Calculated properties

Rb2TeO3 (space group P-3) by DFT-r2SCAN → computed smallest direct gap 4.12 eV, computed electronic band gap E_g with SOC included 3.93 eV
Rb3DyBi2Te6 (space group C2/m) by DFT-HSE06 (remark: 4f levels left out) → computed smallest direct gap 2.39 eV
LuGeTe3 (space group P-31m) by DFT-HSE06 → computed smallest direct gap 1.57 eV, computed electronic band gap E_g with SOC included 0.91 eV, computed min. direct gap (incl. SOC) 1.48 eV
Ac4RhO7 (space group C2/m) by DFT-HSE06 → computed smallest direct gap 1.45 eV
Cd2SeS (space group P-4m2) by DFT-HSE06 → computed smallest direct gap 1.76 eV, computed electronic band gap E_g with SOC included 1.69 eV
NaPdGaO4 (space group Imma) by DFT-HSE06 → computed smallest direct gap 3.10 eV, computed electronic band gap E_g with SOC included 2.67 eV
Cs3Rb2KI6 (space group C2/m) by r2SCAN+rVV10 → computed smallest direct gap 4.41 eV, computed electronic band gap E_g with SOC included 4.11 eV
Sr2CuF6 (space group Pba2) by DFT-HSE06 → computed smallest direct gap 4.55 eV
C6H8Br2O2S (space group P-1) by DFT-HSE06 → computed smallest direct gap 4.33 eV, computed electronic band gap E_g with SOC included 4.31 eV
ScIn2NpO8 (space group Cmmm) by DFT-HSE06 → computed smallest direct gap 2.31 eV, computed electronic band gap E_g with SOC included 2.00 eV, computed min. direct gap (incl. SOC) 2.01 eV
MgRhAsO6 (space group P-31c) by DFT-r2SCAN → computed smallest direct gap 0.28 eV
GeP7 (space group P21/c) by DFT-r2SCAN → computed smallest direct gap 1.10 eV
TiVO4 (space group C2/m) by DFT-HSE06 → computed smallest direct gap 2.78 eV
CoVO4 (space group C2/m) by r2SCAN+U → computed smallest direct gap 2.17 eV
K2HgTeSe (space group P21/m) by DFT-HSE06 → computed smallest direct gap 1.67 eV, computed electronic band gap E_g with SOC included 1.47 eV, computed min. direct gap (incl. SOC) 1.57 eV
K2CdBiH (space group P21/m) by DFT-HSE06 → computed smallest direct gap 1.17 eV, computed electronic band gap E_g with SOC included 0.79 eV, computed min. direct gap (incl. SOC) 0.84 eV
Mn2Ti3Sb(PO4)6 (space group R3) by DFT-HSE06 → computed smallest direct gap 1.93 eV, computed electronic band gap E_g with SOC included 1.91 eV
C20H14Cl6Hg3N4 (space group P-1) by DFT-HSE06 → computed smallest direct gap 2.69 eV, computed electronic band gap E_g with SOC included 2.52 eV, computed min. direct gap (incl. SOC) 2.69 eV
Cs3Hg2Cl7 (space group I4/mmm) by DFT-HSE06 → computed smallest direct gap 2.88 eV, computed electronic band gap E_g with SOC included 1.49 eV, computed min. direct gap (incl. SOC) 2.81 eV
Ra(BF4)2 (space group C2/m) by DFT-r2SCAN → computed smallest direct gap 9.05 eV, computed electronic band gap E_g with SOC included 9.04 eV
AgBr2Cl5 (space group P1) by DFT-HSE06 → computed smallest direct gap 2.70 eV, computed electronic band gap E_g with SOC included 2.51 eV
Li2PbGeSe4 (space group Cm) by DFT-r2SCAN → computed smallest direct gap 2.06 eV, computed electronic band gap E_g with SOC included 1.40 eV
BaGd2O4 (space group Fd-3m) by DFT-HSE06 → computed smallest direct gap 4.89 eV
Ba2NbWN5 (space group Cmc21) by DFT-HSE06 → computed smallest direct gap 3.03 eV, computed electronic band gap E_g with SOC included 2.75 eV, computed min. direct gap (incl. SOC) 3.00 eV
C9H13F6N2O2PRu (space group P1) by DFT-HSE06 → computed smallest direct gap 4.57 eV, computed electronic band gap E_g with SOC included 4.53 eV
NaTiVS4 (space group Cm) by DFT-HSE06 → computed smallest direct gap 1.09 eV
AcH(CN2) (space group P21/m) by DFT-HSE06 → computed smallest direct gap 4.64 eV, computed electronic band gap E_g with SOC included 4.55 eV, computed min. direct gap (incl. SOC) 4.63 eV
Ra2GdAg5S6 (space group C2/m) by DFT-HSE06 → computed smallest direct gap 2.30 eV, computed electronic band gap E_g with SOC included 2.29 eV
NiSO4 (space group Cmcm) by GW (G0W0@r2SCAN) → computed smallest direct gap 6.01 eV, computed electronic band gap E_g with SOC included 5.97 eV, Z_VBM 0.73, Z(CBM) 0.69
NaHg2OsO4 (space group I-4m2) by DFT-HSE06 → computed smallest direct gap 1.48 eV
C28H16Cd2N4O8 (space group P-1) by DFT-HSE06 → computed smallest direct gap 3.53 eV, computed electronic band gap E_g with SOC included 3.48 eV
CaCr2HfO6 (space group R3) by DFT-HSE06 → computed smallest direct gap 4.66 eV, computed electronic band gap E_g with SOC included 4.58 eV